Computed values

RPBE//rev-vdW-DF2 predicts that the loss of one I atom from adsorbed SiCl$_3$I to the Ni/Si-terminated NiSi(111) surface, leaving SiCl$_3$* and I* has an energy of the transition state relative to the gas-phase reactant of 0.86 eV.
r2SCAN gives an unsupported (111) film with a thickness of 1.42 nm, made of elemental silver (Ag) (#225) (6 ML thick) a density of states at the Fermi level of 0.270 states/(eV atom).
HSE06 on r2SCAN geometries gives ZnO (P63mc) with Al on 2.78% of the Zn sites (1.2×10²¹ cm⁻³) (periodic array of neutral dopants, at the undoped r2SCAN lattice, no spin-orbit coupling) (remark: not checked against measurements) a dopant scattering potential for electrons (rms matrix element times cell volume, between states 0.60 Å⁻¹ apart and 1.05 eV from the band edge) of 22 eV Å³.
PBEsol gives a perovskite cell of 4 SrTiO$_3$ units with co-substitution of 1 Sr by La and 1 Ti by Al (minimum-energy arrangement among those tried, (110) film, biaxial in-plane strain = +2%, P1, pseudocubic coordinates with a ≤ b, monodomain, strain clamped, T = 0 K) (remark: the same calculation in r2SCAN+rVV10 missed its lab check; functionals disagree on how polar it is; for one orientation of the dopants; the cell is polar, so this may be a frozen ferroelectric's response; omits the quantum motion that keeps real SrTiO3 non-polar) a lowest principal static permittivity of 80.6, a middle principal static permittivity of 137 and a highest principal static permittivity of 156.
RPBE//rev-vdW-DF2 gives AlH$_2$* → AlH* + H* on Ru(0001) an activation barrier from the adsorbed reactant of 0.07 eV.
r2SCAN-D4//ωB97X-D3(BJ) predicts that gaseous SiOI2 (name: diiodooxosilicon) has an adiabatic ionization energy of 9.63 eV.
rev-vdW-DF2 predicts that adsorbed SiCl$_3$I on Si–Ti-terminated C54-TiSi$_2$(131) (lattice constants ordered a < b < c) (remark: an adsorbate has partly split; some starts fell apart, so it may be short-lived) has a zero-point energy change on adsorption of -0.02 eV, a net Bader charge on the adsorbate of -1.09 e, a work function change on adsorption (one adsorbate per 1.11 nm²) of 0.79 eV and a highest harmonic wavenumber of the adsorbate of 499 cm-1.
LAK with a full core hole on r2SCAN geometries predicts that an O atom (neighbours In at 2.06 Å (which has 5 O), In at 2.26 Å (6 O), In at 2.33 Å (6 O), In at 2.37 Å (6 O)) in am-In$_2$O$_3$ (no defects, quench #3, broadening = 1 eV, energy calibrated to expt. ZnO peak) (remark: not checked against measurements; a learned potential made the glass) has a peak cross-section of the O K-edge absorption (1st of 3 peaks) of 1.00 Mb, a peak cross-section of the O K-edge absorption (2nd of 3 peaks) of 0.75 Mb and a peak cross-section of the O K-edge absorption (3rd of 3 peaks) of 0.35 Mb.
r2SCAN gives Pt diffusing by the vacancy mechanism in TiAlN$_2$ (#141) (atomically ordered alloy, impurity substituting for nitrogen and paired with a vacant nitrogen site) a Bader charge of Pt (in the lowest state) of -2.27 e, a magnetic moment of Pt (in the lowest state) of 0.0 μB, a relaxation volume (in the lowest state) of 17.6 Å³, a shortest Pt-Al distance (in the lowest state) of 2.20 Å, a shortest Pt-Ti distance (in the lowest state) of 2.33 Å and a shortest Pt-N distance (in the lowest state) of 2.80 Å.
ωB97M-V//ωB97X-D3(BJ) predicts that dissociative electron attachment to gas-phase AlF$_2$I yielding F⁻ and AlFI (remark: not checked against measurements) has a thermochemical threshold energy at 0 K of 3.22 eV.
r2SCAN+rVV10//rev-vdW-DF2 predicts that the reaction AlH(acac)* → Al(acac)* + H* on Ni(111) (acac: acetylacetonate) (remark: the same calculation in rev-vdW-DF2 missed its lab check) has an activation barrier from the adsorbed reactant of 0.05 eV.
LDA on r2SCAN geometries gives the CTB on (111) in silicon (Si) (#227) (n = 2×10²⁰ cm⁻³) (remark: not checked against measurements) a fault energy of 10.0 mJ/m².